First-principles data

At the r2SCAN+rVV10 level, cation-deficient wurtzite Al0.75Sc0.25N with 4.17% of cation sites vacant to compensate Ti on 12.5% of cation sites (fully relaxed Al28Sc12Ti6N48 supercell, one special quasi-random structure) shows a clamped static relative permittivity perpendicular to the c axis of 10.42 and a c-axis static dielectric constant, strain-clamped of 19.90.
At the r2SCAN+rVV10 level, the reaction Si-O + NH3 → Si-NH2 + H-O of one molecule with one Si-O bond in SiO2 glass of ordinary density modelled by the bond-switching method (at one 1.64 Å bond picked for a low product, with the attacked Si bonded to 4 O, and the leaving O to 2 Si at an angle of 143° to the bond, with the molecule beside it, before it reacts) (remark: the glass is a bond-switching model) shows a d(Si–O) between the attacked and leaving atoms of 1.64 angstrom, a Si–N distance (attacked atom to the molecule's N) of 4.38 angstrom, a distance of the transferred hydrogen atom from the molecule's nitrogen atom of 1.02 angstrom and an O(leaving)–H(transferred) distance of 5.67 angstrom.
At the r2SCAN level, a Si dangling bond (backed by three Si, a centre of the Pb family) near the interface of SiO2 on Si(001) under 1.5% biaxial tension (in the silicon, 0.9 Å away from interface 1) (remark: one site in one model; the same calculation in HSE06 failed its lab check) shows an effective electron correlation energy, U_eff, of the defect in charge state 0 of 0.84 eV.
According to r2SCAN, a substitutional Y impurity in Mo (Im-3m, no. 229) has an Ω_rel (supercell size: 216 sites) of 7.9 Å^3, a minimum interatomic distance between the defect atom and Mo of 2.82 angstrom and a Bader charge of the Y defect atom of 1.24 e.